DFT results

At the a collision-limit estimate on CCSD(T)//PBE0-D3(BJ) level, the gas-phase reaction Ag(thd) → Ag + thd (thd: 2,2,6,6-tetramethyl-3,5-heptanedionato) (remark: not checked against measurements) shows an upper-limit estimate of log10(k∞ / s⁻¹) at T = 200 °C of -8.8, an upper-limit estimate of log10(k∞ / s⁻¹) at T = 300 °C of -4.1 and an upper-limit estimate of log10(k∞ / s⁻¹) at T = 400 °C of -0.8.

According to harmonic transition-state theory on RPBE//rev-vdW-DF2, splitting of W(CO)4* into co-products W(CO)3* and CO* on the (110) face of tungsten (remark: the barrier may be far too high, as the path may not begin at the reactant's lowest pose) has a log10(k1/s⁻¹), forward step, T = 200 °C of 5.5, a log10(k1/s⁻¹), forward step, T = 300 °C of 6.8, a log10(k1/s⁻¹), forward step, T = 400 °C of 7.6 and a log₁₀(k_−1/s⁻¹), reverse step, per site with θ = 1 for each reacting adsorbate, T = 300 °C of 9.4.